Simulation summary

[r²SCAN] hexagonal Ta2CS(0001) (No. 194): work function = 5.20 eV
[r²SCAN] monoclinic CoSb2(11-1) (No. 14), non-spin-polarized: work function = 4.69 eV
[r²SCAN] Ni4Pt2In2N (P4/mmm), (112) surface, no spin: work function = 4.81 eV
[r²SCAN] ScMgPt2 (Fm-3m), (211) surface: work function = 3.71 eV